## the reaction AlH3(N(CH3)3)* → AlH3* + N(CH3)3* on Mo(110) precovered with 14.3 Al per nm², 1.12 nm² cell
rev-vdW-DF2 results
remark: this method missed its lab check on clean surfaces' barriers
ETS − EIS, with the adsorbed reactant as initial state: 0.67 eV
apparent activation energy relative to the gas-phase reactant: -1.03 eV

## O split-off from surface-bound IrO(cod) on Ir(100), leaving Ir(cod)* and O*, cod: 1,5-cyclooctadiene
rev-vdW-DF2 results
remark: this method missed its lab check
ETS − EIS, with the adsorbed reactant as initial state: 0.39 eV

## (CH3)2NNH2(a) → N(CH3)2(a) + NH2(a) on chlorine-precovered rhodium (111) at 6.0 Cl nm⁻², 1.01 nm² surface supercell
optB88-vdW//rev-vdW-DF2 results
remark: the same calculation in rev-vdW-DF2 missed its lab check on clean surfaces' barriers; the layer rearranges into a higher form than its reference, and a lower one may exist
ETS − EIS, with the adsorbed reactant as initial state: 0.74 eV
transition-state destabilization relative to the clean surface, both energies referenced to the gas (positive = less stable): 0.44 eV

## reaction NiCp(NO)* → Ni(Cp)* + NO* on Al/Ni-terminated NiAl(110) precovered with 12.8 Al per nm², 0.94 nm² surface supercell
optB88-vdW//rev-vdW-DF2 results
remark: the same calculation in rev-vdW-DF2 missed its lab check on clean surfaces' barriers; the surface itself rearranges
ETS − EIS, with the adsorbed reactant as initial state: 0.73 eV
apparent activation energy relative to the gas-phase reactant: -2.84 eV

## surface step CNH2* → NH2* + C* over Al/Cu-terminated θ-CuAl2(101)
RPBE//rev-vdW-DF2 results
ETS − EIS, with the adsorbed reactant as initial state: 0.71 eV

## decomposition of HCOOH* to HCOO* + H* over Ru(0001) in the presence of coadsorbed cyclopentadienyl (Cp) at 1.9 nm⁻², 1.59 nm² surface supercell
rev-vdW-DF2 results
remark: this method missed its lab check on clean surfaces' barriers
ETS − EIS, with the adsorbed reactant as initial state: 0.12 eV
Ea of the reverse step, with the products adsorbed apart as the reference: 1.50 eV